Computed values

With rev-vdW-DF2, we obtain for dissociation of adsorbed CO into C* and O* on Co(0001) a C-O distance in the transition state (breaking bond) of 1.80 Å, a magnitude of the transition state's imaginary frequency (rigid slab) of 549 cm-1, a net Bader charge on the adsorbate in the transition state of -1.17 e and a zero-point correction to the forward barrier of -0.04 eV.
Calculations on HCOOH* → HCO* + OH* on Ru(0001) with rev-vdW-DF2 yield a C-O distance in the transition state (breaking bond) of 1.95 Å, a magnitude of the transition state's imaginary frequency (rigid slab) of 285 cm-1, a net Bader charge on the adsorbate in the transition state of -0.72 e and a zero-point correction to the forward barrier of -0.06 eV.
With rev-vdW-DF2, we obtain for bond scission in COH* to give OH* and C* on the C49-TiSi2(021) slab terminated by Si atoms (bulk cell with a < c < b) a C-O distance in the transition state (breaking bond) of 1.71 Å, a magnitude of the transition state's imaginary frequency (rigid slab) of 262 cm-1, a net Bader charge on the adsorbate in the transition state of -2.17 e and a zero-point correction to the forward barrier of -0.02 eV.
Calculations on the reaction HCO* → CH* + O* on Rh(211) with rev-vdW-DF2 yield a C-O distance in the transition state (breaking bond) of 1.87 Å, a magnitude of the transition state's imaginary frequency (rigid slab) of 535 cm-1, a net Bader charge on the adsorbate in the transition state of -0.81 e and a zero-point correction to the forward barrier of -0.02 eV.